First-principles data

- monoclinic Ga2S3 (Cm), -0.8% uniaxial strain along [001]: r2SCAN (remark: doubtful) orientationally averaged effective hole mass (harmonic average) 1.114 m_0